First-principles data

Compound & Space group & Method & Width of hyperbolic range [eV] & Mean interband ε2 from 800 to 2500 nm \\
\hline
Mg2Ir5PtB2 & P4/mbm & r2SCAN & 0.00 & 27 \\
tetragonal NiRh$_{4}$Zn$_{2}$Ge & P4/mmm & r2SCAN & 0.00 & 34 \\
hexagonal Pu & P6$_{3}$/mmc & r2SCAN & 0.00 & 81 \\
orthorhombic Y$_{6}$Ru$_{5}$Cu & Cmmm & r2SCAN & 0.00 & 32 \\